Simulation summary

Q: What does r2SCAN+SOC give for tetragonal Fr2GeCl4 (space group I4/mmm)?
A: The calculated smallest valence-to-conduction band gap at the same k-point is 1.782 eV.